DFT results

Q: What does r²SCAN give for a Zn atom (bonded to 4 O; 3.02 Å from the defect) at interstitial H (charge -1; as H on metal; nearest metals Zn at 1.7 Å, Zn at 1.7 Å, Ga at 2.8 Å, Zn at 3.0 Å and In at 3.1 Å) in amorphous indium gallium zinc oxide with an atomic ratio of In:Ga:Zn = 5:1:6 (remark: such values missed their lab check; a learned potential made the glass; usually not the lowest form at this charge)?
A: The C_Q (e²qQ/h) of ⁶⁷Zn is 34.3 MHz and the asymmetry ηQ of the quadrupole coupling tensor is 0.20.

Task: estimate the LAK on r²SCAN geometries result for a Zn atom (bonded to 5 O; 3.97 Å from the defect) at interstitial H (charge -1; as a hydroxyl; nearest metals Ga at 2.3 Å, Ga at 2.4 Å, Ga at 3.0 Å, Ga at 3.0 Å and Ga at 3.1 Å) in low-density a-InGaZnO4 model with ρ = 5.53 g·cm⁻³ (remark: such values missed their lab check; a learned potential made the glass; metals trap two of the electrons, and in HSE06 such forms are almost never as stable as charge +1; includes a lasting rearrangement of the glass; the sign means little, as η is near 1).
Answer: C_Q (e²qQ/h) of ⁶⁷Zn 11.5 MHz

Task: estimate the LAK on r²SCAN geometries result for a Zn atom (bonded to 5 O; 2.95 Å from the defect) at interstitial H (charge -1; as a hydroxyl; nearest metals In at 2.6 Å, In at 2.8 Å, Zn at 2.8 Å, In at 2.9 Å and Zn at 3.0 Å) in amorphous indium gallium zinc oxide with an atomic ratio of In:Ga:Zn = 4:2:3 (remark: such values missed their lab check; a learned potential made the glass; it may ionize in a larger cell; metals trap two of the electrons, and in HSE06 such forms are almost never as stable as charge +1; the sign means little, as η is near 1).
Answer: C_Q (e²qQ/h) of ⁶⁷Zn -11.8 MHz

Task: estimate the LAK on r²SCAN geometries result for a Zn atom (bonded to 4 O; 3.81 Å from the defect) at an O vacancy holding one H (charge -1; as H on metal; the missing O was bonded to 3 In and 1 Zn; nearest metals Zn at 1.9 Å, In at 2.2 Å, In at 2.6 Å, In at 3.1 Å and Zn at 3.7 Å) in amorphous indium gallium zinc oxide with an atomic ratio of In:Ga:Zn = 1:1:2 (remark: such values missed their lab check; a learned potential made the glass; metals trap two of the electrons, and in HSE06 such forms are almost never as stable as charge +1; includes a lasting rearrangement of the glass).
Answer: C_Q (e²qQ/h) of ⁶⁷Zn -14.7 MHz

Task: estimate the HSE06 on r²SCAN geometries result for a Zn atom (bonded to 3 O and 1 H; to 4 O without the defect; 1.83 Å from the defect) at an O vacancy holding one H (charge +1; as H on metal; the missing O was bonded to 1 In and 3 Zn; nearest metals Zn at 1.9 Å, Zn at 1.9 Å, Zn at 1.9 Å, In at 2.4 Å and Zn at 3.4 Å) in amorphous indium gallium zinc oxide with an atomic ratio of In:Ga:Zn = 1:1:4 (remark: such values missed their lab check; a learned potential made the glass).
Answer: C_Q (e²qQ/h) of ⁶⁷Zn 26.0 MHz

Q: What does r²SCAN give for a Zn atom (bonded to 4 O; 3.84 Å from the defect) at an O vacancy (charge 0; the missing O was bonded to 4 Zn; nearest metals Zn at 1.6 Å, Zn at 1.7 Å, Zn at 1.7 Å, Zn at 1.9 Å and Zn at 3.7 Å) in amorphous oxide of Ga and Zn in the atomic ratio 1:5 (remark: such values missed their lab check; a learned potential made the glass)?
A: The C_Q (e²qQ/h) of ⁶⁷Zn is 20.6 MHz and the asymmetry ηQ of the quadrupole coupling tensor is 0.80.

Q: What does LAK on r²SCAN geometries give for a Zn atom (bonded to 4 O; 3.35 Å from the defect) (the lower in coupling of 2 such) at an O vacancy (charge +2; the missing O was bonded to 1 In and 3 Zn; nearest metals Zn at 1.7 Å, In at 2.0 Å, Zn at 2.6 Å, Zn at 3.1 Å and Zn at 3.2 Å) in amorphous In-Zn oxide (In:Zn = 1:3) (remark: such values missed their lab check; a learned potential made the glass)?
A: The C_Q (e²qQ/h) of ⁶⁷Zn is 16.1 MHz.

Q: What does r²SCAN give for a Zn atom (bonded to 4 O at 1.94 to 2.00 Å) in amorphous indium gallium zinc oxide with an atomic ratio of In:Ga:Zn = 5:1:3 (defect-free, quenched sample 3) (remark: such values missed their lab check; a learned potential made the glass)?
A: The C_Q (e²qQ/h) of ⁶⁷Zn is 12.3 MHz and the asymmetry ηQ of the quadrupole coupling tensor is 0.89.